First-principles data

RPBE//r2SCAN+rVV10 predicts that the reaction O-H* + TaF5 → O-TaF4* + HF (first ligand exchange) on hydroxylated α-Al2O3(0001) surface with 15.3 nm⁻² of bridging OH (1.37 nm² surface cell) (remark: not checked against measurements; includes a rearrangement of the surface) has a reactant adsorption energy (negative if bound) of -0.68 eV.
RPBE//rev-vdW-DF2 predicts that Ru(cyclo[CH2CHCHCHCHCH]) adsorbed on Ru/Si-terminated CsCl-type RuSi(110) precovered with 14.4 Si per nm² (0.97 nm² cell) (remark: the same calculation in rev-vdW-DF2 missed its lab check on clean surfaces) has a formation energy relative to Ru(s), CH4(g) and H2(g) of 6.65 eV and a change in adsorbate binding energy from the clean surface (positive = weakened, negative = strengthened) of -1.02 eV.
harmonic transition-state theory on rev-vdW-DF2 gives the loss of one F atom from adsorbed BHF2 to the Rh(100) surface, leaving BHF* and F* (remark: this method missed its lab check on barriers; the path may rise further; only an estimate, as no saddle converged; further bonds break past the saddle) a log10 of the forward rate constant in s⁻¹ at 200 °C of 7.4, a log10 of the forward rate constant in s⁻¹ at 300 °C of 8.3, a log10 of the forward rate constant in s⁻¹ at 400 °C of 8.9 and a log10 of the fraction of gas-phase collisions with the surface that lead to reaction at 300 °C of -5.5.
LAK on r2SCAN geometries gives In2O3 (Ia-3) with I on 2.08% of the O sites (9.5×10²⁰ cm⁻³) (periodic array of neutral dopants, at the undoped r2SCAN lattice, no spin-orbit coupling) (remark: not checked against measurements) an Ω_cell × rms electron–dopant matrix element Mkk′ for k and k′ 0.62 Å⁻¹ apart at 1.21 eV from the band edge of 31 eV Å³.
RPBE//r2SCAN+rVV10 predicts that an initially bare α-MoO3(010) slab carrying 5.4 adsorbed HBr per nm² (surface unit cell of 1.29 nm²) (remark: a rebuilt layer, which a real surface needn't reach; the slab may be too thin) has a vacuum potential energy step change from the unmodified surface, relative to the deep-slab potential of -0.54 eV.
r2SCAN-D4/SMD//B3LYP-D4 with no outer waters and a literature proton hydration energy predicts that the aqueous equilibrium [Ga(C10H13N2O8)(H2O)] ⇌ [Ga(C10H12N2O8)]⁻ + H2O + H⁺ (ligand, in any protonation state: ethylenediaminetetraacetate) (remark: the same calculation in ωB97M-V/SMD missed its lab check; the method's mean absolute error on like measurements is 4.0 log units) has an acid dissociation constant (pKa) at 25 °C of -2.9.
HSE06 on r2SCAN geometries gives a Zn atom (bonded to 5 O at 1.96 to 2.48 Å) in amorphous oxide of Ga and Zn in the atomic ratio 5:1 (quenched sample no. 6, free of defects) (remark: such values missed their lab check; a learned potential made the glass) a C_Q(⁶⁷Zn) of 19.1 MHz.
harmonic transition-state theory on optB88-vdW//rev-vdW-DF2 gives the reaction Ru(EtCp)2* → Ru(cyclo[C(CH2CH3)CCHCHCH])(EtCp)* + H* on Ru(10-15) precovered with 5.9 O per nm² (1.69 nm² surface supercell) (remark: the same calculation in rev-vdW-DF2 missed its lab check on clean surfaces' barriers; the layer rearranges into a higher form than its reference, and a lower one may exist; an adsorbate's ring lies on the surface, and has nearly left its metal; an adsorbed state may be short-lived; the search may have missed a lower arrangement of the layer; may be too fast, as any rise to the separated fragments isn't counted) a log10 of the forward rate constant in s⁻¹ at 200 °C of 6.1, a log10 of the forward rate constant in s⁻¹ at 300 °C of 7.4 and a log10 of the forward rate constant in s⁻¹ at 400 °C of 8.4.
r2SCAN predicts that a Zn atom (bonded to 4 O; 3.26 Å from the defect) at interstitial H (charge -1; as a hydroxyl; nearest metals In at 2.2 Å, Zn at 2.3 Å, Zn at 2.3 Å, Zn at 2.5 Å and Zn at 2.8 Å) in amorphous oxide of In and Zn in the atomic ratio 1:1 (remark: not checked against measurements; a learned potential made the glass; it may ionize in a larger cell; metals trap two of the electrons, and in HSE06 such forms are almost never as stable as charge +1; without the cell's charged background, about 0.2 eV higher per unit of positive charge; with the core hole its sign may differ) has a Zn 1s BE shift (initial state only) vs. mean Zn BE of the defect-free film of 0.58 eV and an initial-state Zn 1s core-level shift (CLS) from the same atom's binding energy in the pristine structure of -0.08 eV.
r2SCAN predicts that an In atom (bonded to 5 O; 2.82 Å from the defect) at an O vacancy holding one H (charge +1; as H on metal; the missing O was bonded to 3 In and 1 Ga; nearest metals Ga at 1.7 Å, In at 2.4 Å, In at 2.4 Å, In at 2.8 Å and Zn at 3.5 Å) in amorphous indium gallium zinc oxide with an atomic ratio of In:Ga:Zn = 5:1:6 (remark: such values missed their lab check, which had only other elements; a learned potential made the glass) has a ¹¹⁵In C_Q of 261 MHz and a quadrupolar asymmetry of 0.12.
ωB97M-V//ωB97X-D3(BJ) predicts that the gas-phase dissociation LaCl3(py)⁺ → LaCl2(py)⁺ (rearranged) + Cl (py: pyridine) (remark: not checked against measurements) has a dissociation energy at 0 K of 1.04 eV.
TASK gives a Si vacancy near the interface of SiO2 on 4H-SiC(11-20) (5.3 Å into the 4H-SiC from interface 1, at a site bonded to 4 C) (remark: one site in one model; the same calculation in HSE06 missed its lab check) a defect level (-1/-2) above EV of 4H-SiC of 1.93 eV, a defect level (-2/-3) above EV of 4H-SiC of 2.41 eV and a defect level (-3/-4) above EV of 4H-SiC of 2.96 eV.